Simulation summary

formula; space group; system; theory; result
Zr-Cr-Al compound ZrCr2Al4; I4/mmm, #139; -; r2SCAN; "lattice constant a 6.455 Å; lattice constant c 4.997 Å"
Ba6O5F; C2/m, #12; -; r2SCAN; "lattice constant a 6.782 Å; lattice constant b 11.75 Å; lattice constant c 6.782 Å; density 6.020 g/cm³; mean distance to the nearest neighbour 2.699 Å; β of the conventional cell 109.6 °"
Ta-Pt-Al compound Ta2Pt9Al; P4/mmm, #123; Nb_Ta, site fraction 1/4; r2SCAN; "lattice constant a 3.948 Å; lattice constant c 11.84 Å; mean distance from the doped site to its 12 nearest neighbours 2.795 Å; change in volume per atom 0.030 %"
CrAl5; C2/c; Mo substituting for Cr, 1 in 6; PBEsol; "lattice constant a 8.397 Å; lattice constant b 4.847 Å; lattice constant c 9.041 Å; mean distance from the doped site to its 12 nearest neighbours 2.759 Å; change in volume per atom 0.903 %"
Ni-Cu-Al compound NiCuAl2; Fm-3m, #225; Zn_Al, site fraction 1/16; PBEsol; "lattice constant a 5.802 Å; mean distance from the doped site to its 8 nearest neighbours 2.530 Å; change in volume per atom -0.074 %"
Hf-Al-Pb compound Hf5AlPb2; I4/mcm, #140; -; r2SCAN; "lattice constant a 11.13 Å; lattice constant c 5.556 Å; density 12.87 g/cm³; mean distance to the nearest neighbour 2.867 Å; shortest distance between two atoms 2.778 Å"
Nb3Mo9S6As2Se16; P31m, #157; close dopant pair; r2SCAN+D3(BJ); "lattice constant a 5.731 Å; lattice constant c 25.33 Å; shortest distance between the two As atoms 3.309 Å"
SbAlTe3; P-1, #2; Bi_Sb, site fraction 1/6; r2SCAN; "lattice constant a 4.101 Å; lattice constant b 8.233 Å; lattice constant c 10.99 Å; mean distance from the doped site to its 6 nearest neighbours 3.187 Å; change in volume per atom 0.438 %"
lithium thallium iodide (Li2TlI3); P-4m2, #115; -; r2SCAN; "lattice constant a 4.367 Å; lattice constant c 10.91 Å"
Ti-Ag-Al compound Ti2AgAl5; P4/mmm, #123; Fe_Al (next to 8 Al and 4 Ti), site fraction 1/20; r2SCAN; "lattice constant a 4.007 Å; lattice constant c 7.791 Å; mean distance from the doped site to its 12 nearest neighbours 2.778 Å; change in volume per atom -0.814 %"
iron cobalt indium nitride (FeCo2InN); P2/m, #10; -; r2SCAN; "lattice constant a 3.813 Å; lattice constant b 3.870 Å; lattice constant c 3.869 Å"
NiCu6Zn; P4/mmm; Pt substituting for Cu (site 1 of 2), 1 in 24; r2SCAN; "lattice constant a 5.103 Å; lattice constant c 3.579 Å; mean distance from the doped site to its 12 nearest neighbours 2.584 Å; change in volume per atom 1.280 %"
niobium nickel arsenide (Nb4NiAs); P4/mcc, #124; Ta_Nb, site fraction 1/16; r2SCAN; "lattice constant a 6.225 Å; lattice constant c 5.048 Å; mean distance from the doped site to its 5 nearest neighbours 2.692 Å; change in volume per atom -0.065 %"
lanthanum palladium nickel antimonide (La2PdNiSb2); P-6m2, #187; -; r2SCAN; "lattice constant a 4.531 Å; lattice constant c 8.350 Å; density 7.679 g/cm³; mean distance to the nearest neighbour 2.855 Å; shortest distance between two atoms 2.616 Å"
Ti2Si3Nb2C7; Cm, #8; Ta_Nb (site 2 of 2), site fraction 1/6; r2SCAN; "lattice constant a 5.602 Å; lattice constant b 3.234 Å; lattice constant c 19.03 Å; mean distance from the doped site to its 4 nearest neighbours 2.073 Å; change in volume per atom -0.045 %"
TlCuS; P4/nmm; Pd substituting for Cu, 1 in 8; r2SCAN+rVV10; "lattice constant a 3.844 Å; mean distance from the doped site to its 4 nearest neighbours 2.554 Å; change in volume per atom 0.752 %"